When Cs2Bi2USe6 (#12) is calculated with r2SCAN+rVV10, the magnetic moment per atom is 0.0 Bohr magnetons per atom. When NHS2O4Cl2 (#14) is calculated with r2SCAN+rVV10, the electron effective mass m* is 1.70 m_e. When Sc4ZrN4 (#87) is calculated with r²SCAN, the imaginary part of the interband dielectric function at 0.5 eV is 35, the imaginary part of the interband dielectric function at 0.75 eV is 18, the imaginary part of the interband dielectric function at 1 eV is 14, the imaginary part of the interband dielectric function at 1.25 eV is 13, the imaginary part of the interband dielectric function at 1.5 eV is 18 and the imaginary part of the interband dielectric function at 2 eV is 6.3. We ran r²SCAN on C9H9NO2S (#2) and found that its Eg (r2SCAN, no SOC) is 4.49 eV.